Within r2SCAN+rVV10//rev-vdW-DF2, the surface reaction CH3CH2OH_ads → CH3CH2O_ads + H_ads on Ru(0001) with 2.9 × 10¹⁴ cm⁻² of preadsorbed CH2CHCH2 (1.02 nm² cell) (remark: not checked against measurements) is found to have an energy of reaction with all species adsorbed separately of -0.86 eV.
A surface Ta atom (bonded to 5 N, and to N of the adsorbate; 0.5 Å below the adsorbate-free surface's top heavy atom) beside intact adsorbed N2 on bare, distorted (100) surface of cubic TaN (coverage 0.65 per nm²) was studied in RPBE ΔSCF on r2SCAN+rVV10 geometries (remark: its lab check passed, but had no case like this; the thin slab distorts; the surface is metastable, as it has a lower form; the slab is probably too thin, so it may be 0.4 eV off), where its XPS chemical shift of Ta 4f7/2 from the substrate component equals -0.24 eV.
The band of the Ge-Si stretch of Si bonded to three Cl and Ge (mixed with the symmetric Si-Cl stretch of Cl bonded to Si; skeletal bend at Si bonded to three Cl and Ge; one mode per cell) at the reacting site after the step SiCl2(g) + Cl* → SiCl3* (at a surface Ge atom next to Ge) on Si(001)-(2×1):Cl surface (2.4 nm² cell) was studied in rev-vdW-DF2 (remark: the product may have lower forms), where its d_avg of the bonds involved in the stretching mode equals 2.403 angstrom.
Within harmonic transition-state theory on RPBE//rev-vdW-DF2, the reaction SiH3N(CH3)2* → N(CH3)2* + SiH3* on Si-terminated PtSi(011) (axes b < a < c) precovered with 5.1 F per nm² (1.58 nm² cell) (remark: the surface itself rearranges; the layer rearranges into a higher form than its reference, and a lower one may exist; any barrier to entering the layer is left out; may be too fast, as any rise to the separated fragments isn't counted) is found to have a log10 of the reactive sticking coefficient at 300 °C, neglecting site blocking by the layer of -20.7.
Within r2SCAN+rVV10, the reaction O-H* + SnCl4 → O-SnCl3* + HCl (first ligand exchange) on hydroxylated α-Al2O3(0001), with 15.3 bridging OH per nm² (1.37 nm² cell) (remark: not checked against measurements) is found to have a reactant Ead (negative for exothermic adsorption) of -1.42 eV, a ΔE_rxn (separated reactants → separated products) of -0.61 eV, a net energy change from isolated reactants to isolated products at the most favorable site examined of -1.09 eV, a reaction energy ΔE from non-interacting reactants to adsorbed products, desorption not included of -1.06 eV and a ΔE_des (gaseous product) of 0.45 eV.
Within r2SCAN, an O atom (bonded to 2 In and 1 Zn; to 2 In and 2 Zn without the defect; 3.98 Å from the defect) at interstitial H (charge -1; as a hydroxyl; nearest metals Zn at 2.3 Å, Zn at 2.4 Å, In at 2.4 Å, Zn at 2.5 Å and Ga at 3.3 Å) in non-crystalline In–Ga–Zn oxide with [In]:[Ga]:[Zn] = 2:1:2 (remark: such values missed their lab check; a learned potential made the glass; it may ionize in a larger cell; metals trap two of the electrons, and in HSE06 such forms are almost never as stable as charge +1) is found to have a ¹⁷O QCC (C_Q) of 3.95 MHz and an electric-field-gradient (EFG) asymmetry η of 0.64.
planar-constrained hexagonal h-AlN with 4.17% of the cations replaced by Ga and 4.17% by Gd (stress-free, one quasi-random Al44Ga2Gd2N48 cell) was studied in r2SCAN (remark: not checked against measurements), where its a-axis length equals 3.327 angstrom and its c equals 4.227 angstrom.
Within harmonic transition-state theory on optB88-vdW//rev-vdW-DF2, the reaction Ru(acac)3* → Ru(CH3C(O)CC(CH3)O)(acac)2* + H* on Al-terminated RuAl(100) precovered with 2.5 CH3 per nm² (1.61 nm² cell, acac: acetylacetonate) (remark: the same calculation in rev-vdW-DF2 missed its lab check on clean surfaces' barriers; any barrier to entering the layer is left out; may be too fast, as any rise to the separated fragments isn't counted) is found to have a log10 of the reactive sticking coefficient at 300 °C, neglecting site blocking by the layer of 0.0.
Within RPBE, tantalum diffusion along the CSL heterointerface of Mo(110) and Ti-terminated TiN(111) (matched at 14:13 surface cells, rotated by 0.8°, TiN strained by 0.2% and -2.7%) (remark: the same calculation in r2SCAN missed its lab check; an idealized interface) is found to have a migration barrier of the Ta_Mo–V_Mo complex in the [-111] direction of 1.48 eV and a migration barrier of the Ta_Mo–V_Mo complex in the [1-12] direction of 1.48 eV.
hexagonal wurtzite AlN with 4.17% anion-site P doping (stress-free, Al48P2N46 cell, uniform polarization reversal through the layered hexagonal structure) was studied in HSE06 on r2SCAN+rVV10 geometries (remark: not checked against measurements), where its polarization reversal barrier equals 291.1 meV per formula unit.
The ligand transfer F* + HCl → Cl* + HF, which hands Cl to a top Y atom (originally bonded to 8 F) on (010) surface of YF3 (1.66 nm² cell) was studied in HSE06-D3(BJ)//r2SCAN+rVV10 (remark: not checked against measurements), where its binding energy of the reactant on the surface before reaction (negative if bound) equals -0.47 eV, its ΔE_rxn (separated reactants → separated products) equals 0.00 eV, its final-state energy before desorption, relative to the separated reactants equals -0.35 eV and its E_des(product) equals 0.35 eV.
Within r2SCAN on r2SCAN+rVV10 geometries, a surface Hf atom (bonded to 6 O, and to Cl of the adsorbate; 1.0 Å below the adsorbate-free surface's top heavy atom) beside reacted Si2Cl6 (split into Cl4Si2 (on O) and 2 × Cl (on Hf)) on clean (001)-oriented monoclinic HfO2 surface (coverage 0.95 per nm²) (remark: the surface is metastable, as it has a lower form; other products may be lower) is found to have a net Bader charge of the hafnium atom in the ground state of 2.62 e and a Bader charge on Hf in the core-hole state, including the charge of the hole of 2.73 e.
Cd migration by the vacancy mechanism in Nb4N3 in I4/mmm (on Nb's site, paired with a vacancy of Nb) was studied in PBEsol on r2SCAN geometries (remark: not checked against measurements), where its solute–vacancy binding energy (positive = attractive) equals 0.27 eV.
Within r2SCAN, the (F(N) + Zn(Ga)) complex in alpha-gallium nitride (charge +1, atom: F with 3 Ga at 2.12 to 2.18 Å and 1 Zn at 2.43 Å, part of the defect) is found to have a net Bader charge on F in the ground state of -0.82 e.
C on Si's site near the interface of SiO2 on 4H-SiC(1-100) (1.3 Å into the amorphous SiO2 from interface 1, at a site bonded to 4 O) was studied in TASK (remark: one site in one model; one charge is only metastable; the same calculation in HSE06 missed its lab check), where its trap energy ET − EV for the +1/0 transition, with EV of 4H-SiC equals -0.50 eV.
a Si dangling bond (backed by two Si and one O) with As in place of the Si near the interface of HfSiO4 on Si(001) (0.6 Å into the Si from interface 2, the lower (001) face of Si against HfSiO4) was studied in r2SCAN (remark: one site in one model; shallow levels aren't counted), where its stable charge q for EV ≤ EF ≤ EC of Si equals 0.00 e.